4H-SiC, W replacing Si, 4H polytype, quasi-cubic (k) Si site, neutral, 2 unpaired electrons, averaged over directions by r2SCAN + T-matrix and Boltzmann transport (remark: this method missed its lab check; leaves out scattering by the defect's spin or reorientation; rough, as it's largely extrapolated to long waves) => phonon heat conductivity for 1 × 10²¹ defects per cubic centimeter at room temperature 38.2 W/m-K
wurtzite AlN in P63mc, interstitial O, charge +1, 1 unpaired electron, no free-carrier scattering, averaged over directions by PBEsol (partly with r2SCAN force constants) + T-matrix and Boltzmann transport (remark: the same calculation in r2SCAN missed its lab check on dopants that give free carriers; the defect's scattering is probably a little low; leaves out scattering by the defect's spin or reorientation) => lattice thermal conductivity at room temperature for a defect concentration of 1 × 10¹⁷ cm⁻³ 312 W/m-K, phonon heat conductivity for 1 × 10¹⁸ defects per cubic centimetre at room temperature 307 W/m-K, phononic thermal conductivity at room temperature with 1 × 10¹⁹ defects per cubic centimetre 268 W/m-K, 300 K lattice thermal conductivity at a defect density of 1E20 cm-3 157 W/m-K, phonon heat conductivity for 1 × 10²¹ defects per cubic centimeter at room temperature 60.4 W/m-K